DFT results

BEEF-vdW predicts that NTiZr₂ (P6₃/mmc, #194) has an average DOS within approximately ±0.2 eV of the Fermi level of 0.956 states/eV per atom.
r²SCAN gives Au₂CaSrZn₂(112̄0) (P3̄m1, #164) (9.0 Å thick layer) an average DOS within approximately ±0.2 eV of the Fermi level of 0.524 states/eV per atom.
r2SCAN+D3(BJ) gives C₂N₂NbZr₃(112̄0) (P6̄m2, #187) (4.8 Å thick layer) an average DOS within approximately ±0.2 eV of the Fermi level of 0.655 states/eV per atom.
HSE gives Fe₄NiPt₃(110) (P4/mmm, #123) (7.5 Å thick layer) (remark: doubtful: the cells may be in different spin or electronic states, so their differences needn't come from the stated change) an average DOS within approximately ±0.2 eV of the Fermi level of 0.278 states/eV per atom, a near-E_F spin polarization of -31.66 % and a largest local spin magnetic moment μ_spin of 3.520 μB.
vdW-DF3-opt1 predicts that fluorite-type PtSn₂ has an average DOS within approximately ±0.2 eV of the Fermi level of 0.359 states/eV per atom and a Fermi-surface average of v_F of 8.881 10⁵ m/s.
r²SCAN predicts that Hg₅Mn₂(100) (P4/mbm, #127) (14.6 Å thick layer) has an average DOS within approximately ±0.2 eV of the Fermi level of 0.435 states/eV per atom, a near-E_F spin polarization of -28.39 % and a largest local spin magnetic moment μ_spin of 4.301 μB.
GGA-PBEsol gives NNiSiSr (P4/nmm, #129) an average DOS within approximately ±0.2 eV of the Fermi level of 0.351 states/eV per atom, a G_VRH of 53.97 GPa, a Young's modulus (Voigt–Reuss–Hill average) of 139.4 GPa, an elastic stiffness c11 of 162.2 GPa, an elastic stiffness c12 of 80.25 GPa and an elastic stiffness c13 of 79.38 GPa.
r²SCAN predicts that the (100) surface of Hf2ZnSi (P21/m) (9.9 Å film) has an average DOS within approximately ±0.2 eV of the Fermi level of 0.721 states/eV per atom.
r2SCAN+D4+SOC predicts that Ag₂Au₇(101̄0) (P3̄1m, #162) (8.6 Å thick layer) (remark: doubtful) has an average DOS within approximately ±0.2 eV of the Fermi level of 0.219 states/eV per atom.
LDA predicts that CmAs(001) (Fm3̄m, #225) (14.5 Å thick layer) has an average DOS within approximately ±0.2 eV of the Fermi level of 0.198 states/eV per atom, a near-E_F spin polarization of 11.18 % and a largest local spin magnetic moment μ_spin of 6.642 μB.
r²SCAN gives B₂CNiRhY (I4̄m2, #119) an average DOS within approximately ±0.2 eV of the Fermi level of 0.191 states/eV per atom.
LDA gives the (110) surface of CoPt2Ge4 (C2/m) (9.5 Å film) an average DOS within approximately ±0.2 eV of the Fermi level of 0.421 states/eV per atom.
r2SCAN+SOC gives LaRuSn(001) (C2/m, #12) (19.9 Å thick layer) an average DOS within approximately ±0.2 eV of the Fermi level of 0.428 states/eV per atom.
HSE gives GeNi₄SiSr₂(101̄0) (P3̄m1, #164) (10.5 Å thick layer) (remark: doubtful) an average DOS within approximately ±0.2 eV of the Fermi level of 0.392 states/eV per atom.
HSE predicts that In(101̄0) (P6₃/m, #176) (10.1 Å thick layer) has an average DOS within approximately ±0.2 eV of the Fermi level of 0.301 states/eV per atom.
HSE predicts that Co₃Mn₃Si₂(112̄0) (R3m, #160) (3.9 Å thick layer) has an average DOS within approximately ±0.2 eV of the Fermi level of 0.228 states/eV per atom and a largest local spin magnetic moment μ_spin of 4.251 μB.